Simulation summary

r2SCAN+rVV10 run on Bi6La5Sr [C2/m, no. 12] finished: electrons per atom (filled shells, La 5d) = 2.0, electrons per atom (filled shells, La 4f) = 0.1, band centre from the Fermi level (filled shells, La 4f) = -0.68 eV, electrons per atom (filled shells, Bi 6s) = 1.7, band centre from the Fermi level (filled shells, Bi 6s) = -9.75 eV, electrons per atom (filled shells, Bi 6p) = 3.9
r2SCAN run on La6CoIr2 [P21/c] finished: electrons per atom (filled shells, Ir 5d) = 8.0, band centre from the Fermi level (filled shells, Ir 5d) = -2.64 eV
r2SCAN run on PtPu [Cmcm, no. 63] finished: electrons per atom (filled shells, Pu 6d) = 2.2, band centre from the Fermi level (filled shells, Pu 6d) = -3.01 eV, electrons per atom (filled shells, Pu 5f) = 5.3, band centre from the Fermi level (filled shells, Pu 5f) = -0.95 eV, electrons per atom (filled shells, Pt 5d) = 8.9, band centre from the Fermi level (filled shells, Pt 5d) = -3.57 eV
r2SCAN+rVV10 run on C38H30CuN4O4 [P-1, no. 2] finished: electrons per atom (filled shells, N 2p) = 3.4, band centre from the valence band top (filled shells, N 2p) = -4.86 eV, electrons per atom (filled shells, H 1s) = 0.7, band centre from the valence band top (filled shells, H 1s) = -6.28 eV, electrons per atom (filled shells, Cu 3d) = 9.3, band centre from the valence band top (filled shells, Cu 3d) = -2.56 eV
r2SCAN run on Ca4H5Si3B5O20 [P1, no. 1] finished: electrons per atom (filled shells, H 1s) = 0.3, band centre from the valence band top (filled shells, H 1s) = -6.46 eV, electrons per atom (filled shells, Si 3p) = 0.9, band centre from the valence band top (filled shells, Si 3p) = -4.54 eV, electrons per atom (filled shells, B 2p) = 1.1, band centre from the valence band top (filled shells, B 2p) = -5.70 eV
r2SCAN+rVV10 run on CoS [C2/m, no. 12] finished: electrons per atom (filled shells, Co 3d) = 7.7, band centre from the Fermi level (filled shells, Co 3d) = -2.53 eV, electrons per atom (filled shells, S 3p) = 4.6, band centre from the Fermi level (filled shells, S 3p) = -4.91 eV
r2SCAN run on Mn5SiC [Cmcm] finished: electrons per atom (filled shells, Mn 3d) = 5.8, band centre from the Fermi level (filled shells, Mn 3d) = -2.75 eV, electrons per atom (filled shells, Si 3p) = 3.3, band centre from the Fermi level (filled shells, Si 3p) = -4.48 eV, electrons per atom (filled shells, C 2p) = 3.5, band centre from the Fermi level (filled shells, C 2p) = -5.20 eV
r2SCAN+rVV10 run on KCaYBr6 [P-31c] finished: electrons per atom (filled shells, K 3p) = 6.0, band centre from the valence band top (filled shells, K 3p) = -11.56 eV, electrons per atom (filled shells, Y 4d) = 1.7, electrons per atom (filled shells, Br 4p) = 5.6, band centre from the valence band top (filled shells, Br 4p) = -1.03 eV
r2SCAN run on Ir3Te4S2 [C2/m, no. 12] finished: electrons per atom (filled shells, S 3p) = 4.5, band centre from the Fermi level (filled shells, S 3p) = -4.05 eV
r2SCAN+U run on KNi4P3O12 [Pnnm, no. 58] finished: electrons per atom (filled shells, K 3p) = 6.0, band centre from the valence band top (filled shells, K 3p) = -11.70 eV, electrons per atom (filled shells, Ni 3d) = 8.2, band centre from the valence band top (filled shells, Ni 3d) = -2.90 eV, electrons per atom (filled shells, P 3p) = 1.1, band centre from the valence band top (filled shells, P 3p) = -5.79 eV
r2SCAN run on ordered Ba2Mg0.5Zn0.5 [P4/mmm, no. 123] finished: electrons per atom (filled shells, Ba 5p) = 6.0, band centre from the Fermi level (filled shells, Ba 5p) = -14.47 eV, electrons per atom (filled shells, Zn 3d) = 10, band centre from the Fermi level (filled shells, Zn 3d) = -7.10 eV
r2SCAN run on InNbFe2 [P4/mmm, no. 123] finished: electrons per atom (filled shells, Nb 4d) = 4.4, band centre from the Fermi level (filled shells, Nb 4d) = -2.32 eV, electrons per atom (filled shells, Fe 3d) = 6.7, band centre from the Fermi level (filled shells, Fe 3d) = -2.46 eV, electrons per atom (filled shells, In 5s) = 1.1, band centre from the Fermi level (filled shells, In 5s) = -6.69 eV